Relaxed structures from a DFT study of an O vacancy near the interface of amorphous ZrO2 on amorphous SiO2

They can include metastable forms and reference structures, such as a clean host or a free molecule. Learned potentials proposed many of the starting structures, and made any amorphous part.

A periodic cell (O149Si35Zr40, charge +1, net moment 1 μB), relaxed in HSE06:
224
Lattice="11 0 0 0 11 0 0 0 24.5741" pbc="T T T"
O 2.955 1.962 0.013
O 7.103 3.699 0.099
Zr 7.969 7.466 0.078
Si 8.081 2.399 0.216
Zr 3.24 10.729 0.389
O 0.836 8.677 0.498
O 7.147 1.267 0.977
Zr 4.319 7.551 0.966
O 9.382 2.865 1.114
Zr 10.335 4.887 1.234
O 6.202 8.084 1.22
Zr 10.792 10.276 1.212
O 1.508 0.33 1.396
O 9.032 8.774 1.386
O 8.62 5.925 1.535
Zr 7.329 10.152 1.546
O 3.98 0.862 1.965
O 3.4 9.305 1.971
O 9.186 0.204 2.059
Zr 2.323 2.195 2.21
O 0.467 6.074 2.32
O 4.296 3.307 2.544
O 3.393 6.725 2.542
Zr 5.738 1.935 2.81
O 0.201 9.149 2.977
O 5.87 10.784 2.982
O 7.453 3.003 3.07
O 1.925 3.998 3.053
O 0.343 1.914 3.171
Zr 9.31 1.955 3.197
O 9.787 4.208 3.277
Zr 1.659 7.726 3.325
O 7.563 9.121 3.31
Zr 7.782 5.02 3.353
Zr 9.366 8.291 3.456
Zr 3.737 10.51 3.617
Zr 3.813 4.984 3.667
O 5.887 5.471 3.714
O 2.592 1.141 4.039
Zr 0.374 5.072 4.322
O 8.207 0.586 4.408
O 8.364 6.671 4.393
O 10.932 7.178 4.516
O 2.72 8.866 4.577
O 5.34 1.686 4.713
O 2.16 6.068 4.701
Zr 6.728 10.042 4.92
Zr 1.061 1.897 5.191
O 9.942 2.297 5.306
O 4.734 10.163 5.289
O 3.872 3.91 5.4
O 9.207 9.083 5.364
O 7.605 4.439 5.51
O 6.153 8.136 5.554
O 1.271 3.845 5.679
O 4.419 6.326 5.716
O 0.253 0.113 5.804
Zr 6.446 6.189 5.856
O 10.181 5.297 6.062
Zr 9.159 0.369 6.189
Zr 9.793 7.295 6.303
Zr 4.11 8.391 6.265
Zr 4.426 2.206 6.447
Zr 9.05 3.65 6.673
Zr 2.745 5.186 6.67
O 2.416 1.626 6.767
O 7.275 10.667 6.765
O 8.038 6.74 7.162
O 0.43 8.024 7.236
O 8.34 1.859 7.272
Zr 0.801 10.05 7.391
O 2.758 9.698 7.465
O 4.863 0.557 7.647
O 3.168 7.007 7.614
O 5.889 2.884 7.69
O 9.778 10.345 7.887
O 3.404 3.692 8.02
O 5.07 8.747 8.006
O 0.054 3.061 8.074
O 1.235 5.501 8.089
O 5.822 5.759 8.167
Zr 6.735 0.984 8.35
O 8.812 4.245 8.591
Zr 1.828 2.235 8.681
O 0.897 0.442 8.846
Zr 1.653 7.386 8.92
Zr 7.79 6.043 9.085
Zr 3.998 10.339 9.091
Zr 5.091 3.993 9.36
Zr 10.829 4.621 9.355
O 9.797 6.492 9.376
Zr 4.872 7.355 9.448
O 3.359 1.283 9.656
O 0.409 8.924 9.695
O 6.057 10.447 9.723
O 8.41 1.125 9.765
O 3.169 8.488 9.785
O 6.909 7.607 9.909
Zr 10.064 10.807 9.878
O 3.787 5.769 10.064
O 5.967 2.214 10.157
O 6.858 4.631 10.296
O 1.371 3.522 10.419
O 1.068 6.236 10.604
Zr 7.967 2.913 10.707
O 9.048 9.259 10.794
O 9.831 3.716 11.012
Zr 10.403 7.661 11.044
Zr 7.028 9.351 11.135
O 3.982 3.63 11.156
O 10.815 0.924 11.269
O 5.097 8.315 11.432
O 3.867 10.567 11.429
Zr 4.182 1.655 11.572
Zr 2.6 5.059 11.621
O 8.947 6.626 12.026
Zr 0.229 2.623 12.079
O 7.355 10.884 12.288
Si 4.172 9.286 12.364
O 2.356 1.892 12.517
O 7.893 2.418 12.572
O 0.378 7.815 12.72
O 5.47 1.567 13.036
O 7.258 8.189 13.129
Si 7.032 1.179 13.187
O 1.012 4.348 13.162
O 3.484 5.891 13.184
O 2.934 8.683 13.203
Si 8.389 7.035 13.463
O 5.227 9.728 13.55
O 0.307 1.889 13.943
Si 1.839 1.422 14.014
O 1.986 10.853 14.161
O 7.71 5.845 14.307
Si 0.066 7.592 14.28
Si 6.173 8.658 14.298
O 9.461 7.78 14.425
O 9.649 4.17 14.471
Si 0.244 4.572 14.62
Si 4.327 6.04 14.553
O 5.362 7.306 14.572
Si 2.308 9.35 14.557
O 7.468 0.896 14.71
O 5.065 4.611 14.778
O 0.438 6.149 14.861
O 2.781 2.151 15.079
O 0.955 8.663 15.081
Si 8.391 4.772 15.321
O 7.063 9.371 15.441
O 3.374 9.307 15.768
O 7.219 3.803 15.908
O 3.502 6.303 15.94
Si 7.662 10.841 15.895
O 0.704 3.878 16.001
Si 5.605 3.905 16.139
O 4.94 2.456 16.438
O 9.194 10.91 16.433
Si 3.396 1.998 16.563
O 9.064 5.502 16.592
O 0.301 1.434 17.026
O 3.118 0.516 17.108
O 6.784 0.273 17.169
Si 0.899 2.942 17.296
Si 3.359 9.943 17.253
O 5.089 4.817 17.394
Si 4.252 6.215 17.384
O 2.499 2.92 17.549
Si 10.014 0.644 17.629
O 5.398 7.333 17.618
O 4.761 9.818 17.975
Si 8.941 5.704 18.179
O 2.36 9.093 18.196
Si 6.182 10.389 18.356
O 9.174 1.772 18.463
O 3.165 6.52 18.543
O 7.676 6.57 18.542
O 0.174 3.456 18.656
O 10.243 6.48 18.712
O 7.056 9.071 18.703
O 10.393 10.535 18.75
Si 6.482 7.559 18.795
O 8.72 4.298 18.93
Si 9.711 3.085 19.258
Si 2.612 7.884 19.253
O 6.062 0.318 19.648
O 1.235 7.545 19.956
Si 10.691 7.187 20.079
O 5.908 7.215 20.272
Si 9.933 10.165 20.256
O 3.613 8.387 20.441
O 9.889 8.561 20.399
O 8.485 10.763 20.64
Si 7.083 0.525 20.856
O 9.725 2.889 20.884
O 7.278 2.105 21.025
O 10.466 6.157 21.321
Si 4.734 7.601 21.305
O 0.008 10.826 21.286
Si 8.423 2.867 21.854
O 4.014 6.296 21.94
O 7.86 4.331 22.234
O 6.356 10.991 22.181
O 5.403 8.539 22.47
Si 0.518 0.273 22.734
O 1.161 1.784 22.68
O 1.078 7.463 22.8
O 2.656 4.11 22.929
O 5.25 4.205 22.897
Si 10.691 6.562 22.87
Si 3.939 5.143 23.081
O 1.79 10.231 23.142
Si 6.068 9.822 23.209
O 8.622 2.083 23.281
Si 6.736 4.613 23.369
O 9.467 7.449 23.406
Si 1.97 2.825 23.637
Si 1.656 8.63 23.709
O 6.794 6.152 23.779
O 10.495 0.025 23.931
O 10.802 5.329 23.93
O 7.433 9.438 24.026
O 3.217 8.575 24.124
O 5.147 10.423 24.403
O 3.954 5.876 24.518

A periodic cell (O149Si35Zr40), relaxed in HSE06:
224
Lattice="11 0 0 0 11 0 0 0 24.5741" pbc="T T T"
Zr 7.99 7.484 0.14
Si 8.144 2.479 0.247
O 7.217 3.823 0.167
Zr 3.294 10.806 0.346
O 0.9 8.724 0.581
O 7.158 1.354 0.951
Zr 4.332 7.633 0.958
O 9.475 2.882 1.121
O 6.193 8.186 1.196
Zr 0.053 4.477 1.289
O 9.074 8.918 1.278
Zr 10.788 10.329 1.274
O 1.558 0.337 1.406
Zr 7.337 10.221 1.482
O 8.475 6.411 1.891
O 9.161 0.286 2.047
O 4.033 0.915 1.966
O 3.447 9.366 1.962
Zr 2.307 2.197 2.104
O 0.402 6.233 2.355
O 3.409 6.78 2.538
O 4.208 3.382 2.609
O 1.595 4.069 2.649
Zr 5.715 1.991 2.809
O 7.445 3.056 3.046
O 0.103 9.149 2.993
O 5.93 10.827 2.976
O 0.318 1.879 3.148
Zr 9.284 1.981 3.2
O 9.813 4.242 3.234
Zr 9.308 8.066 3.223
O 7.617 9.097 3.215
Zr 7.847 5.08 3.302
Zr 1.608 7.762 3.265
Zr 3.768 10.547 3.606
Zr 3.925 5.115 3.694
O 5.916 5.505 3.722
O 2.582 1.16 4.015
Zr 0.302 5.16 4.338
O 8.187 0.6 4.406
O 8.336 6.64 4.527
O 2.157 6.053 4.641
O 10.908 7.233 4.551
O 2.719 8.888 4.558
O 5.296 1.713 4.691
Zr 6.81 9.963 4.866
Zr 1.039 1.875 5.143
O 4.796 10.134 5.246
O 9.929 2.292 5.297
O 9.056 9.078 5.343
O 3.849 3.909 5.377
O 7.584 4.398 5.549
O 6.15 8.091 5.529
O 1.269 3.838 5.551
O 4.413 6.297 5.665
O 0.23 0.087 5.755
Zr 6.479 6.152 5.875
O 10.158 5.314 6.075
Zr 9.143 0.351 6.163
Zr 4.116 8.385 6.202
Zr 9.711 7.387 6.253
Zr 4.4 2.209 6.425
Zr 2.726 5.175 6.625
O 2.39 1.615 6.745
Zr 9.057 3.644 6.662
O 7.26 10.653 6.748
O 8.02 6.737 7.204
O 0.4 8.037 7.227
O 8.34 1.841 7.269
Zr 0.811 10.048 7.333
O 2.762 9.686 7.433
O 4.843 0.541 7.62
O 3.149 6.995 7.559
O 5.87 2.861 7.68
O 9.786 10.312 7.863
O 3.387 3.68 7.996
O 5.062 8.718 7.976
O 0.068 3.057 8.051
O 1.225 5.488 8.068
O 5.809 5.731 8.164
Zr 6.729 0.949 8.304
O 8.814 4.214 8.601
Zr 1.825 2.212 8.657
O 0.896 0.415 8.813
Zr 1.635 7.377 8.871
Zr 7.79 6.009 9.095
Zr 3.99 10.318 9.055
Zr 5.084 3.967 9.34
Zr 10.83 4.605 9.347
O 9.783 6.457 9.423
Zr 4.865 7.338 9.421
O 3.352 1.261 9.645
O 8.4 1.073 9.748
O 0.401 8.899 9.713
O 6.046 10.414 9.697
O 3.16 8.466 9.752
Zr 10.071 10.756 9.848
O 6.894 7.571 9.917
O 3.784 5.747 10.045
O 5.956 2.183 10.152
O 6.85 4.59 10.29
O 1.373 3.505 10.409
O 1.074 6.221 10.584
Zr 7.972 2.869 10.673
O 9.041 9.221 10.786
O 9.836 3.674 11
O 3.976 3.607 11.139
Zr 10.416 7.634 11.055
Zr 7.021 9.329 11.108
O 10.819 0.894 11.233
O 5.087 8.301 11.427
O 3.862 10.551 11.429
Zr 4.201 1.634 11.549
Zr 2.597 5.042 11.588
Zr 0.238 2.585 12.057
O 8.977 6.599 12.078
O 7.342 10.854 12.275
Si 4.176 9.276 12.364
O 2.369 1.871 12.513
O 7.903 2.381 12.546
O 0.408 7.805 12.726
O 5.477 1.55 13.034
O 7.263 8.172 13.126
Si 7.038 1.153 13.172
O 0.982 4.324 13.152
O 3.477 5.868 13.164
O 2.953 8.669 13.227
Si 8.409 7.045 13.496
O 5.231 9.717 13.552
O 0.31 1.848 13.924
Si 1.849 1.408 14.008
O 2.018 10.843 14.188
Si 0.086 7.589 14.283
Si 6.173 8.638 14.288
O 7.728 5.888 14.386
O 9.486 7.818 14.434
O 9.621 4.16 14.486
Si 4.311 6.029 14.534
Si 0.221 4.556 14.606
O 5.35 7.292 14.56
Si 2.339 9.339 14.584
O 7.495 0.863 14.693
O 5.057 4.606 14.779
O 0.418 6.132 14.856
O 2.771 2.159 15.08
O 0.987 8.64 15.099
Si 8.398 4.781 15.369
O 7.067 9.339 15.437
O 3.397 9.302 15.807
O 7.205 3.827 15.947
O 3.469 6.3 15.911
Si 7.646 10.816 15.891
O 0.686 3.85 15.981
Si 5.586 3.922 16.154
O 4.909 2.479 16.468
O 9.156 10.887 16.494
Si 3.366 2.005 16.572
O 9.118 5.465 16.644
O 6.709 0.251 17.119
O 3.083 0.517 17.101
O 0.258 1.425 17.058
Si 0.854 2.938 17.296
Si 3.338 9.949 17.29
O 5.064 4.854 17.39
Si 4.196 6.232 17.366
O 2.454 2.914 17.558
O 5.297 7.391 17.625
Si 9.98 0.631 17.682
O 4.705 9.875 18.084
Si 8.887 5.708 18.218
O 2.331 9.083 18.211
O 7.576 6.56 18.419
Si 6.162 10.413 18.364
O 9.136 1.771 18.499
O 3.092 6.498 18.516
O 0.11 3.488 18.63
O 7.017 9.076 18.702
O 10.125 6.506 18.849
Si 6.421 7.568 18.776
O 10.372 10.535 18.812
O 8.645 4.301 18.963
Si 9.664 3.103 19.271
Si 2.577 7.861 19.261
O 6.125 0.392 19.616
O 1.204 7.525 19.965
Si 10.67 7.187 20.198
O 5.894 7.195 20.262
Si 9.946 10.192 20.343
O 3.594 8.329 20.445
O 9.917 8.588 20.533
O 8.486 10.773 20.698
Si 7.088 0.55 20.877
O 9.709 2.931 20.894
O 7.276 2.126 21.074
Si 4.723 7.559 21.32
O 0.008 10.913 21.339
O 10.527 6.14 21.435
Si 8.417 2.917 21.88
O 4.032 6.244 21.96
O 6.299 10.977 22.143
O 7.836 4.377 22.243
O 5.387 8.529 22.459
Si 0.495 0.351 22.811
O 1.08 1.867 22.838
O 1.104 7.52 22.859
O 5.263 4.203 23.016
Si 10.787 6.526 22.994
O 2.648 4.11 23.063
Si 3.927 5.126 23.153
Si 6.079 9.804 23.19
O 1.776 10.297 23.184
O 8.648 2.151 23.302
Si 6.751 4.67 23.418
O 9.518 7.33 23.524
O 6.785 6.213 23.797
Si 1.667 8.7 23.761
Si 1.871 2.895 23.88
O 10.461 0.01 23.975
O 7.464 9.436 23.963
O 0.021 5.316 24.06
O 3.246 8.657 24.105
O 5.216 10.436 24.418
O 3.956 5.938 24.548
O 3.027 1.911 24.553

A periodic cell (O149Si35Zr40), relaxed in HSE06:
224
Lattice="11 0 0 0 11 0 0 0 24.5741" pbc="T T T"
Zr 8.034 7.376 0.235
Zr 3.303 10.884 0.185
Si 8.056 2.376 0.306
O 7.142 3.742 0.251
O 0.87 8.758 0.529
Zr 1.778 5.278 0.939
Zr 4.313 7.735 0.887
O 7.015 1.247 0.957
O 1.514 0.492 1.173
O 9.316 2.615 1.249
Zr 10.74 10.353 1.246
O 6.156 8.097 1.274
O 9.065 8.879 1.295
Zr 7.287 10.159 1.495
O 3.915 0.928 1.885
O 8.494 6.447 2.015
O 3.375 9.218 2.008
O 9.102 0.178 2.101
Zr 2.193 2.139 2.246
O 0.649 6.299 2.231
O 3.28 6.554 2.246
O 4.237 3.386 2.609
O 1.766 4.109 2.643
Zr 5.684 1.973 2.781
O 0.138 9.199 2.978
O 5.83 10.788 2.962
O 7.365 3.025 3.09
O 0.35 1.867 3.215
Zr 9.248 1.988 3.184
O 7.536 9.089 3.245
Zr 1.621 7.839 3.26
Zr 9.268 8.133 3.285
Zr 7.884 5.042 3.356
O 9.695 4.145 3.518
Zr 3.78 10.506 3.599
Zr 3.976 5.093 3.754
O 5.93 5.526 3.768
O 2.558 1.071 4.046
Zr 0.343 5.106 4.155
O 8.141 0.592 4.431
O 10.89 7.169 4.419
O 2.202 6.063 4.612
O 8.303 6.661 4.587
O 2.774 8.848 4.577
O 5.25 1.677 4.677
Zr 6.764 9.999 4.894
Zr 1.019 1.828 5.227
O 9.114 9.063 5.313
O 4.762 10.155 5.28
O 9.951 2.194 5.364
O 3.836 3.887 5.38
O 1.262 3.822 5.458
O 7.584 4.403 5.601
O 6.134 8.12 5.57
O 4.431 6.278 5.692
O 0.244 0.017 5.814
Zr 6.508 6.174 5.889
O 10.23 5.307 6.039
Zr 9.143 0.323 6.176
Zr 9.743 7.306 6.224
Zr 4.122 8.375 6.24
Zr 4.41 2.191 6.432
Zr 9.11 3.639 6.633
Zr 2.686 5.176 6.605
O 2.404 1.623 6.768
O 7.256 10.636 6.774
O 8.057 6.757 7.226
O 0.409 7.991 7.216
O 8.337 1.842 7.277
Zr 0.778 9.997 7.417
O 3.126 6.99 7.541
O 2.75 9.683 7.476
O 4.854 0.537 7.641
O 5.867 2.861 7.685
O 9.757 10.315 7.906
O 0.09 3.059 8.032
O 3.388 3.693 7.996
O 5.064 8.71 8.017
O 1.233 5.472 8.091
O 5.825 5.75 8.193
Zr 6.744 0.959 8.317
O 8.843 4.233 8.572
Zr 1.831 2.213 8.681
O 0.876 0.434 8.852
Zr 1.659 7.358 8.893
Zr 7.808 6.009 9.101
Zr 4.001 10.311 9.075
Zr 5.085 3.976 9.327
Zr 10.827 4.599 9.351
O 9.793 6.448 9.465
Zr 4.895 7.338 9.469
O 3.357 1.257 9.652
O 0.414 8.895 9.684
O 6.066 10.414 9.72
O 8.404 1.091 9.775
O 3.178 8.451 9.781
Zr 10.058 10.793 9.879
O 3.78 5.756 10.045
O 6.924 7.57 9.956
O 5.956 2.19 10.159
O 6.862 4.591 10.293
O 1.364 3.499 10.421
O 1.085 6.222 10.608
Zr 7.957 2.878 10.708
O 9.063 9.24 10.816
O 9.826 3.677 11.008
O 3.975 3.613 11.129
Zr 10.428 7.648 11.068
Zr 7.04 9.343 11.131
O 10.812 0.898 11.289
O 3.868 10.556 11.434
O 5.11 8.311 11.458
Zr 4.194 1.645 11.552
Zr 2.597 5.044 11.592
Zr 0.229 2.601 12.08
O 8.995 6.633 12.117
O 7.346 10.875 12.301
Si 4.187 9.29 12.379
O 2.367 1.888 12.525
O 7.882 2.405 12.582
O 0.415 7.837 12.741
O 5.458 1.561 13.043
O 3.492 5.889 13.146
Si 7.018 1.169 13.196
O 0.995 4.335 13.171
O 7.281 8.211 13.171
O 2.961 8.687 13.238
Si 8.427 7.081 13.534
O 5.233 9.743 13.569
O 0.31 1.868 13.949
Si 1.85 1.432 14.023
O 2.026 10.867 14.204
Si 0.1 7.612 14.299
Si 6.172 8.668 14.316
O 7.745 5.92 14.422
O 9.625 4.17 14.47
Si 4.317 6.05 14.519
O 9.504 7.853 14.472
Si 0.224 4.57 14.62
O 5.353 7.313 14.564
Si 2.353 9.362 14.593
O 7.446 0.895 14.727
O 5.063 4.628 14.77
O 0.421 6.148 14.86
O 2.76 2.198 15.095
O 1.01 8.653 15.118
Si 8.409 4.783 15.372
O 7.034 9.379 15.486
O 3.419 9.336 15.809
O 7.203 3.842 15.947
O 3.454 6.314 15.883
Si 7.613 10.86 15.933
O 0.664 3.875 16.01
Si 5.585 3.95 16.151
O 4.893 2.519 16.485
O 9.13 10.941 16.511
Si 3.348 2.046 16.589
O 9.162 5.418 16.653
O 3.073 0.552 17.106
O 0.232 1.46 17.1
O 6.702 0.31 17.179
Si 0.828 2.973 17.334
Si 4.182 6.264 17.337
Si 3.34 9.987 17.288
O 5.067 4.898 17.378
O 2.432 2.944 17.583
O 5.265 7.443 17.583
Si 9.944 0.675 17.712
O 4.694 9.912 18.099
Si 8.879 5.73 18.204
O 2.324 9.116 18.193
O 7.552 6.583 18.289
Si 6.148 10.444 18.403
O 9.105 1.814 18.536
O 3.078 6.519 18.488
O 0.081 3.519 18.674
Si 6.42 7.595 18.705
O 7.016 9.101 18.68
O 10.082 6.574 18.836
O 10.314 10.558 18.827
O 8.626 4.359 19.011
Si 2.568 7.885 19.227
Si 9.629 3.143 19.319
O 6.073 0.359 19.702
O 1.19 7.556 19.919
O 5.914 7.196 20.194
Si 10.661 7.226 20.183
O 3.599 8.332 20.412
Si 9.906 10.224 20.361
O 9.909 8.619 20.561
O 8.438 10.775 20.738
O 9.636 2.957 20.942
Si 7.043 0.545 20.956
O 7.208 2.127 21.134
Si 4.745 7.555 21.247
O 10.957 10.996 21.329
O 10.546 6.143 21.395
Si 8.354 2.918 21.945
O 4.074 6.221 21.87
O 6.297 10.947 22.247
O 7.789 4.381 22.346
O 5.405 8.466 22.429
O 2.71 3.975 22.737
O 0.945 7.766 22.688
Si 0.42 0.4 22.818
O 0.969 1.919 22.93
Si 10.879 6.529 22.939
Si 3.878 5.07 22.987
O 5.231 4.204 23.09
O 1.726 10.371 23.141
Si 6.107 9.702 23.217
O 8.563 2.112 23.344
Si 6.713 4.643 23.538
O 9.516 6.989 23.632
Si 2.177 2.74 23.722
Si 1.6 8.799 23.689
O 3.356 1.583 23.83
O 0.601 5.483 23.938
O 10.371 10.96 23.941
O 6.656 6.173 23.982
O 3.185 8.661 24.007
O 7.481 9.298 23.976
O 3.541 5.856 24.413
O 5.227 10.188 24.509

A periodic cell (O149Si35Zr40, charge -1, net moment 1 μB), relaxed in HSE06:
224
Lattice="11 0 0 0 11 0 0 0 24.5741" pbc="T T T"
O 7.264 3.851 0.148
Zr 8.052 7.448 0.166
Zr 3.347 10.851 0.212
Si 8.14 2.475 0.25
O 0.913 8.727 0.626
O 7.127 1.369 0.943
Zr 4.347 7.637 0.955
O 9.466 2.853 1.138
O 1.573 0.449 1.189
O 6.229 8.102 1.213
O 9.086 8.924 1.29
Zr 10.809 10.389 1.265
Zr 0.067 4.421 1.35
Zr 7.308 10.195 1.452
O 3.988 0.974 1.857
O 8.506 6.415 1.932
O 9.13 0.282 2.029
O 3.364 9.293 2.022
Zr 2.213 2.271 2.132
O 0.439 6.263 2.39
O 3.415 6.742 2.516
O 4.212 3.426 2.589
Zr 5.677 2.007 2.748
O 1.609 4.119 2.813
O 5.882 10.833 2.939
O 7.419 3.071 3.027
O 0.111 9.216 2.992
O 0.269 1.809 3.139
Zr 9.246 1.972 3.191
Zr 1.632 7.826 3.186
Zr 9.316 8.111 3.232
O 7.595 9.117 3.211
O 9.822 4.243 3.262
Zr 7.858 5.083 3.321
Zr 3.751 10.547 3.553
Zr 3.911 5.122 3.698
O 5.923 5.512 3.747
O 2.559 1.113 4.018
Zr 0.331 5.224 4.34
O 8.155 0.612 4.402
O 8.324 6.672 4.544
O 10.9 7.286 4.554
O 2.697 8.882 4.585
O 5.283 1.725 4.654
O 2.176 6.087 4.694
Zr 6.775 9.992 4.846
Zr 1.034 1.901 5.113
O 4.767 10.146 5.224
O 9.915 2.29 5.293
O 9.049 9.115 5.337
O 3.829 3.903 5.388
O 6.134 8.116 5.52
O 1.24 3.855 5.59
O 7.603 4.41 5.552
O 0.217 0.111 5.734
O 4.428 6.295 5.689
Zr 6.485 6.179 5.851
O 10.155 5.352 6.09
Zr 9.13 0.357 6.15
Zr 9.701 7.411 6.247
Zr 4.097 8.388 6.18
Zr 4.395 2.195 6.39
Zr 9.081 3.656 6.648
Zr 2.714 5.18 6.624
O 2.379 1.61 6.735
O 7.244 10.665 6.742
O 8.009 6.759 7.214
O 0.389 8.059 7.245
O 8.338 1.851 7.269
Zr 0.819 10.07 7.287
O 2.76 9.683 7.437
O 4.834 0.54 7.619
O 3.145 7 7.572
O 5.856 2.856 7.667
O 9.792 10.314 7.85
O 3.374 3.674 8.011
O 5.055 8.72 7.974
O 0.068 3.058 8.068
O 1.216 5.502 8.085
O 5.798 5.724 8.185
Zr 6.727 0.953 8.292
Zr 1.829 2.212 8.639
O 8.821 4.221 8.594
O 0.901 0.405 8.796
Zr 1.626 7.393 8.871
Zr 3.986 10.315 9.046
Zr 7.781 5.999 9.088
Zr 5.079 3.961 9.326
Zr 10.828 4.611 9.354
Zr 4.86 7.338 9.409
O 9.766 6.452 9.457
O 3.341 1.254 9.649
O 8.394 1.058 9.747
O 6.045 10.41 9.697
O 3.156 8.469 9.761
O 0.39 8.899 9.753
Zr 10.084 10.735 9.833
O 6.888 7.561 9.926
O 5.949 2.174 10.148
O 3.78 5.749 10.055
O 6.855 4.57 10.288
O 1.374 3.511 10.42
O 1.07 6.227 10.596
Zr 7.972 2.852 10.671
O 9.033 9.215 10.792
O 9.831 3.664 11.005
O 3.975 3.603 11.139
Zr 10.408 7.625 11.075
Zr 7.016 9.328 11.1
O 10.819 0.892 11.217
O 5.089 8.299 11.437
O 3.861 10.55 11.437
Zr 4.202 1.632 11.539
Zr 2.596 5.043 11.577
Zr 0.242 2.577 12.046
O 8.978 6.596 12.126
O 7.325 10.839 12.295
Si 4.173 9.273 12.366
O 2.369 1.858 12.512
O 7.897 2.365 12.548
O 0.404 7.795 12.75
O 5.468 1.55 13.038
Si 7.025 1.145 13.18
O 0.966 4.313 13.16
O 3.471 5.854 13.174
O 7.261 8.176 13.157
O 2.948 8.661 13.225
Si 8.408 7.055 13.536
O 5.214 9.715 13.569
O 0.306 1.832 13.917
Si 1.844 1.393 14.002
O 2.002 10.827 14.194
Si 0.085 7.576 14.305
Si 6.159 8.639 14.303
O 7.733 5.906 14.446
O 9.607 4.149 14.501
Si 4.307 6.021 14.539
O 9.489 7.83 14.471
Si 0.209 4.538 14.611
O 5.338 7.289 14.568
Si 2.339 9.325 14.584
O 7.468 0.864 14.711
O 5.064 4.603 14.789
O 0.402 6.114 14.875
O 2.769 2.137 15.079
O 0.999 8.617 15.12
Si 8.404 4.779 15.404
O 7.035 9.347 15.464
O 3.4 9.292 15.805
O 3.465 6.285 15.918
Si 7.633 10.819 15.911
O 0.677 3.817 15.978
O 7.205 3.828 15.976
Si 5.584 3.915 16.165
O 4.909 2.468 16.465
O 9.154 10.875 16.485
Si 3.366 1.99 16.569
O 9.151 5.429 16.681
O 3.092 0.503 17.106
O 0.263 1.388 17.074
O 6.732 0.261 17.166
Si 0.85 2.909 17.296
Si 3.347 9.934 17.289
O 5.049 4.834 17.404
Si 4.19 6.218 17.374
O 2.451 2.896 17.554
O 5.302 7.367 17.626
Si 9.975 0.601 17.69
O 4.723 9.854 18.063
O 2.34 9.074 18.215
Si 8.904 5.685 18.253
O 7.585 6.536 18.406
Si 6.17 10.395 18.388
O 9.134 1.75 18.494
O 3.085 6.489 18.52
O 0.108 3.466 18.627
O 7.03 9.054 18.69
Si 6.434 7.548 18.771
O 10.336 10.493 18.818
O 10.127 6.487 18.906
O 8.652 4.279 18.996
Si 9.67 3.071 19.28
Si 2.585 7.855 19.272
O 6.094 0.331 19.672
O 1.216 7.528 19.988
O 5.917 7.181 20.258
Si 10.691 7.165 20.254
O 3.622 8.322 20.433
Si 9.932 10.17 20.365
O 9.934 8.566 20.585
O 8.454 10.714 20.71
Si 7.072 0.512 20.924
O 9.733 2.87 20.893
O 7.293 2.088 21.08
Si 4.742 7.544 21.315
O 10.977 10.944 21.327
O 10.583 6.102 21.476
Si 8.444 2.874 21.884
O 4.05 6.223 21.927
O 7.905 4.354 22.217
O 6.307 10.966 22.217
O 5.401 8.514 22.45
Si 0.482 0.324 22.82
O 1.061 1.836 22.908
O 1.177 7.414 22.943
O 2.771 4.028 23.014
O 5.344 4.219 22.972
Si 3.986 5.104 23.127
Si 10.876 6.406 23.055
O 1.711 10.206 23.132
Si 6.125 9.744 23.222
O 8.648 2.119 23.312
Si 6.822 4.687 23.384
O 9.619 7.201 23.625
O 3.418 1.489 23.748
O 6.863 6.234 23.724
Si 2.231 2.66 23.811
Si 1.669 8.667 23.796
O 7.533 9.362 23.934
O 10.413 10.95 23.95
O 0.129 5.163 24.067
O 3.262 8.665 24.103
O 4.018 5.946 24.51
O 5.334 10.283 24.544
